Simulation summary

crystal & case & functional & lowest Hirshfeld spin population (N_α − N_β) on one I atom & maximum Hirshfeld N_α − N_β on one I atom \\
\hline
gaseous CBrI3⁻ & doublet, anion of: bromotriiodomethane & ωB97X-D3(BJ) & 0.09 & 0.45 \\